First-principles data

Q: What does r²SCAN+rVV10 shifted to the HSE06 gap give for BaCsPSe₄ (space group P2₁/m)?
A: The refractive index at long wavelengths is 2.21, the electronic permittivity is 4.87, the refractive index at 589 nm is 2.33, the birefringence at long wavelengths is 0.070, the birefringence at 589 nm is 0.119 and the onset of direct absorption at 1 per μm is 2.70 eV.

Task: estimate the r²SCAN+rVV10 shifted to the HSE06 gap result for CsC₆HO₄Cl₂·2H₂O (space group P2₁/c).
Answer: refractive index at long wavelengths 1.88, electronic permittivity 3.53, refractive index at 589 nm 2.21, birefringence at long wavelengths 0.272, birefringence at 589 nm 0.556 and onset of direct absorption at 1 per μm 2.05 eV